Computed values

crystal & system & theory & remark & result \\
\hline
B substituting for Si at the metastable form of the coincidence interface of tetragonal MoSi2(110) with O-terminated α-quartz SiO2(0001) & substituting on the most compressed Si site, one solute atom per 1.59 nm², matched at 9:7 surface cells, rotated by 19°, SiO2 strained by 4.4% and 4% & r²SCAN & not checked against measurements; an idealized interface, with no sites tried inside the SiO2; the partner has distorted; the clean interface may be only metastable; the host has moments that may be an artifact & segregation energy from a substitutional site in bulk MoSi2 (negative if bound) -0.50 eV \\
S substituting for Mo at the coincidence interface of tetragonal MoSi2(110) with β-Si3N4(0001) & substituting on the most compressed Mo site, one solute atom per 0.53 nm², matched at 3:1 surface cells, rotated by 29.9°, Si3N4 strained by 3.1% and 2.8% & r²SCAN & not checked against measurements; an idealized interface, with no sites tried inside the Si3N4 & segregation energy from a substitutional site in bulk MoSi2 (negative if bound) -4.48 eV \\
Al substituting for Mo at the coincidence interface of tetragonal MoSi2(110) with Ta-terminated WC-type TaN(0001) & one solute atom per 0.71 nm², matched at 4:9 surface cells, rotated by 0.1°, TaN strained by 2.8% and 2.5% & RPBE & not checked against measurements; an idealized interface, with no sites tried inside the TaN & segregation energy from a substitutional site in bulk MoSi2 (negative if bound) (most stable site) -1.88 eV \\
Cu substituting for Mo at the coincidence interface of tetragonal MoSi$_2$(110) with N-terminated TiN(111) & one solute per 0.71 nm² of interface, lattice-matched at 4:9 surface cells with a 0.1° twist, mismatch strain of 0.9% and 0.6% taken up by TiN & r²SCAN & not checked against measurements; an idealized interface, with no sites tried inside the TiN; the solute relaxes over 1 Å off that site & segregation energy from a substitutional site in bulk MoSi2 (negative if bound) (most stable site) -2.83 eV \\
substitutional P on an Mo site at the coincidence interface between tetragonal MoSi$_2$(110) and Si-terminated cubic 3C-SiC(111) & one solute per 0.71 nm² of interface, lattice-matched at 4:9 surface cells with a 0.1° twist, mismatch strain of -2% and -2.3% taken up by SiC & RPBE & not checked against measurements; an idealized interface, with no sites tried inside the SiC & segregation energy from a substitutional site in bulk MoSi2 (negative if bound) (most stable site) -2.97 eV \\